Computed values

wurtzite AlN (space group P63mc), In replacing Al, charge 0, atom: Al with 4 N at 1.89 to 1.92 Å, 5.0 Å from the defect by r²SCAN ΔSCF (remark: such values missed their lab check, which had only other elements) -> Al 2p core-electron binding energy shift (ΔCEBE) relative to the pristine lattice 0.08 eV, Al 2p BE shift due to initial-state effects, relative to the perfect lattice 0.09 eV, core-hole screening component of the aluminum 2p XPS chemical shift vs. the defect-free crystal -0.01 eV
alpha-Al2O3 (space group R-3c), Ge on Al's site next to a vacancy of O, charge +1, atom: Al with 5 O at 1.83 to 1.93 Å, 2.0 Å from the defect by r²SCAN ΔSCF (remark: such values missed their lab check, which had only other elements) -> Al 2p core-electron binding energy shift (ΔCEBE) relative to the pristine lattice 0.49 eV, Al 2p BE shift due to initial-state effects, relative to the perfect lattice 0.75 eV, core-hole screening component of the aluminum 2p XPS chemical shift vs. the defect-free crystal -0.26 eV